DFT results

Compound; Symmetry; Theory; Result
monoclinic PdPtTe4; No. 10; r2SCAN+rVV10; "number of electrons in occupied 4d states per Pd atom 9.1; centroid of the occupied Pd 4d PDOS (E_F = 0) -3.85 eV; number of electrons in occupied 5d states per Pt atom 8.8; centroid of the occupied Pt 5d PDOS (E_F = 0) -4.22 eV; number of electrons in occupied 5s states per Te atom 1.9; centroid of the occupied Te 5s PDOS (E_F = 0) -11.85 eV"
monoclinic InTi5Se8; No. 12; HSE06; calculated VBM–CBM gap 0.50 eV